Task: estimate the r²SCAN result for Zr2InN (space group P63/mmc) (+1.5% biaxial strain in the (0001) plane).
Answer: calculated energy gap 0.00 eV

Q: What does r²SCAN give for IrNi2Ge4 (space group R-3m)?
A: The calculated energy gap is 0.00 eV.

Task: estimate the LDA result for ordered Cd0.4Zn0.6S0.2Se0.8 (space group R3m).
Answer: calculated energy gap 0.55 eV

Task: estimate the HSE result for LiRbS (space group P42/mmc).
Answer: calculated energy gap 2.54 eV

Q: What does LDA give for Ba4Hf3O10 (space group I4/mmm) (+2.25% shear strain between [100] and [001])?
A: The calculated energy gap is 3.45 eV.

Q: What does PBEsol+SOC give for MnNi3Ga2 (space group P-3m1) (+1.5% biaxial strain in the (0001) plane)?
A: The calculated energy gap is 0.00 eV.

Q: What does mBEEF give for ZnPt2Ga (space group I4/mmm)?
A: The calculated energy gap is 0.00 eV.

Task: estimate the r²SCAN result for AlInGaBAs4 (space group Pm) (at 6 GPa).
Answer: calculated energy gap 0.62 eV

Task: estimate the evGW@r2SCAN result for CaLi2SiSTe3 (space group Cm).
Answer: calculated energy gap 2.70 eV

Q: What does DD-RSH-CAM give for RbGaCl3 (space group C2/m)?
A: The calculated energy gap is 7.29 eV.

Q: What does HSE give for NaRbTe (space group P-62m)?
A: The calculated energy gap is 1.67 eV.

Q: What does GGA-PBEsol give for AuBr3 (space group R-3m)?
A: The calculated energy gap is 0.00 eV.

Q: What does rVV10 give for NbSO (space group Pm)?
A: The calculated energy gap is 0.00 eV.

Q: What does GGA-PBEsol give for YZn2Si (space group Amm2)?
A: The calculated energy gap is 0.00 eV.

Q: What does r2SCAN50 give for AsOF (space group Pna21)?
A: The calculated energy gap is 8.35 eV.

Task: estimate the HSE result for ordered InAs0.25P0.75 (space group Pm-3m) (-1% uniaxial strain along [110]).
Answer: calculated energy gap 0.00 eV